r2SCAN predicts that a Ga atom (neighbours O at 1.84, 1.85, 1.86 and 1.86 Å; nearest metal In at 3.04 Å; 1.95 Å from the defect) at an O vacancy (charge +2; the missing O was bonded to 2 In, 1 Ga and 1 Zn; nearest metals Zn at 1.9 Å, Ga at 2.0 Å, In at 2.3 Å, In at 3.1 Å and In at 3.6 Å) in low-density amorphous InGaZnO4 (5.24 g/cm³) (remark: not checked against measurements; a learned potential made the glass; includes a lasting rearrangement of the glass; without the cell's charged background, about 0.2 eV higher per unit of positive charge; with the core hole its sign may differ) has an initial-state ΔBE(Ga 1s) vs. the Ga mean in the defect-free film of -0.56 eV and a Ga 1s binding energy shift without final-state effects, relative to the same atom in the absence of the defect of -0.64 eV.